In4Te3S, sheet / PET-OMAD-S (machine-learned potential) / energy of mixing from InS and InTe as such sheets: 6.067 meV/atom